DFT results

formula; case; functional; remark; solute segregation energy, referenced to a substitutional site in bulk Mo (negative values favour segregation) [eV]
zirconium at the Σ5 (310)[001] symmetric tilt grain boundary in bcc molybdenum; substituting on the most open Mo site, one solute atom per 0.78 nm²; r²SCAN; this method missed its lab check; -0.47